Simulation summary

According to DFT (r2SCAN), LaCrAsO (space group P4/nmm) has a G of 36 GPa and a modulus of elasticity of 95 GPa.